Computed values

* methylated amorphous SiO2 (a model of SiOCH), with 2.8 Si-CH3 and 1.4 OH per nm², butylsilane adsorbed, 1.45 nm² cell: r²SCAN+rVV10 (remark: one patch of a glass that a learned potential made; the slab may have a lower form) shortest C–H distance between the molecule and the surface (C in the molecule, H in the surface) 2.47 Å, adsorbate net charge from Bader analysis 0.02 e
* hydrogen-terminated silicon (110) surface with one H atom on each topmost Si, aniline adsorbed, 1.25 nm² cell: r²SCAN+rVV10 shortest C–H distance between the molecule and the surface (C in the molecule, H in the surface) 2.67 Å
* amorphous Si₃N₄ with 4.3 NH₂ and 4.3 NH per 100 Å² of surface, dichlorobis(cyclopentadienyl)hafnium adsorbed, 1.16 nm² cell: r²SCAN+rVV10 (remark: one patch of a glass that a learned potential made; the reference surface relaxed to a lower form; the slab has a lower form) shortest C–H distance between the molecule and the surface (C in the molecule, H in the surface) 2.35 Å, adsorbate net charge from Bader analysis -0.03 e
* non-crystalline HfO₂ with 6.7 surface OH groups per square nanometer, (cyclopentadienyl)tris(dimethylamido)hafnium adsorbed on a full inhibitor layer of hexafluoroacetylacetone (enol) (bound by Hhfac + OH* → C5HO2F6* + H2O; 2.5 per nm²), less one molecule per cell,, 1.19 nm² cell: r²SCAN+rVV10 (remark: one patch of a glass that a learned potential made; the reference layer relaxed to a lower form) shortest C–H distance between the molecule and the surface (C in the molecule, H in the surface) 2.20 Å, z(Hf, precursor) − z(top heavy atom, undisturbed layer) -1.1 Å, adsorbate net charge from Bader analysis 0.07 e